DFT results

Compound, Space group, Case, Functional, Remark, Result
BBi3O9Te, P6_3, electrons, r²SCAN with spin–orbit coupling, -, Seebeck coefficient at 900 K (doping 1e+18 per cm³) -644 μV/K; Seebeck coefficient at 900 K (doping 1e+19 per cm³) -446 μV/K; Seebeck coefficient at 900 K (doping 1e+20 per cm³) -251 μV/K; Seebeck coefficient at 900 K (doping 1e+21 per cm³) -75 μV/K
AsSbSnSr2, P2_1/m, 600 K, r²SCAN+rVV10, -, frequency below which heat is carried in 100 nm grains (50%) 38 cm-1; frequency below which heat is carried in 100 nm grains (90%) 86 cm-1
As2CaO8Zr, I-4m2, -, r2SCAN, without LO-TO splitting, highest zone-center phonon 913 cm⁻¹
CuZn2InSe4, I-42m, -, r²SCAN with spin–orbit coupling, "The undoped crystal's own electrons and holes change the coefficient by 10 μV/K or more up to 10¹⁸ per cm³ at 600 K and up to 10¹⁹ at 900 K, and the second set's often at heavier doping and lower temperature too. Those values, of which some even have their sign reversed, hang on the gap, and on giving electrons and holes the same relaxation time. r2SCAN usually makes a gap too narrow. HSE06 gives these bands a gap of 1.37 eV", undoped conductivity over relaxation time (600 K) 0.0080 ×10¹⁸ per Ω m s; undoped conductivity over relaxation time (900 K) 0.13 ×10¹⁸ per Ω m s
cubic CdSe, F-43m, electrons, HSE06 with spin–orbit coupling, -, highest power factor over relaxation time (300 K) 1.3 ×10¹⁰ W/(m K² s); highest power factor over relaxation time (600 K) 3.6 ×10¹⁰ W/(m K² s); highest power factor over relaxation time (900 K) 6.5 ×10¹⁰ W/(m K² s)
SrLaNiRuO6, Pc, -, r²SCAN+U, -, vibrational free energy (50 K) 59 meV/atom; vibrational free energy (100 K) 57 meV/atom; vibrational free energy (200 K) 46 meV/atom; vibrational free energy (298 K) 28 meV/atom; vibrational free energy (600 K) -66 meV/atom; vibrational free energy (1000 K) -248 meV/atom
tetragonal GeO2, -, -, r2SCAN, -, "rms displacement at 298 K (Ge, c) 0.043 Å; rms displacement at 298 K (Ge, perpendicular to c) 0.052 Å; rms displacement at 298 K (O, c) 0.054 Å; rms displacement at 298 K (O, perpendicular to c) 0.065 Å"
CuS7SnY3, P6_3, -, r²SCAN with spin–orbit coupling, -, undoped Seebeck coefficient with scattering by density of states (900 K) -771 μV/K
Al2As2Sr, R-3m, -, r²SCAN and r²SCAN+rVV10, -, electronic permittivity 9.81; ionic permittivity 4.28; refractive index 3.13; birefringence 0.101; reflectance below the gap 0.266; electronic polarisability 21.9 Å³ per formula unit
O2Tc, P2_1/c, -, r²SCAN and HSE06, -, highest polar longitudinal frequency 840 cm-1
In2Se4Sr, Cccm, 600 K, r²SCAN+rVV10, -, lattice thermal conductivity within one 100 nm grain (a) 1.1 W/(m K); lattice thermal conductivity within one 100 nm grain (b) 0.60 W/(m K); lattice thermal conductivity within one 100 nm grain (c) 0.62 W/(m K)
ordered inverse spinel O4TiZn2, -, O 1s core level, HSE06, -, binding energy from the valence band top 526.75 eV
CCaN2, R-3m, 300 K, r2SCAN, -, lattice thermal conductivity within one 100 nm grain (a) 12 W/(m K); lattice thermal conductivity within one 100 nm grain (b) 12 W/(m K); lattice thermal conductivity within one 100 nm grain (c) 11 W/(m K)
wolframite-type NiO4W, -, 600 K, r²SCAN+U, -, lattice thermal conductivity 4.5 W/(m K); isotopically pure lattice thermal conductivity 4.5 W/(m K); lattice thermal conductivity in 100 nm grains 3.5 W/(m K); lattice thermal diffusivity 1.3 mm²/s; isochoric heat capacity 3.52 MJ/(m³ K); heat capacity weighted anharmonic linewidth percent of frequency 3.7
Cu2Ga2SeTe3, C2, holes, r²SCAN with spin–orbit coupling, "The undoped crystal's own electrons and holes change the coefficient by 10 μV/K or more up to 10¹⁹ per cm³ at 900 K, and the second set's often at heavier doping and lower temperature too. Those values hang on the gap, and on giving electrons and holes the same relaxation time. r2SCAN usually makes a gap too narrow. HSE06 gives these bands a gap of 1.19 eV", Seebeck coefficient at 300 K (doping 1e+18 per cm³) 437 μV/K; Seebeck coefficient at 300 K (doping 1e+19 per cm³) 251 μV/K; Seebeck coefficient at 300 K (doping 1e+20 per cm³) 103 μV/K; Seebeck coefficient at 300 K (doping 1e+21 per cm³) 40 μV/K
KSn2Br5, I4/mcm, -, r²SCAN+rVV10, -, mean phonon frequency (K) 86 cm-1; mean phonon frequency (Sn) 77 cm-1; mean phonon frequency (Br) 88 cm-1